r2SCAN+rVV10 run on Bi_5 on clean rutile TiO2(110), most stable three-dimensional or standing geometry (remark: depends on the slab's thickness) finished: shortest Bi-Bi distance within the cluster = 2.95 Å, shortest distance to a surface O atom = 2.69 Å, net Bader charge on the cluster = 0.96 e, net Hirshfeld spin moment on the cluster = 0.0 μB, adhesion energy against the free cluster frozen in this shape (positive if bound) = 2.51 eV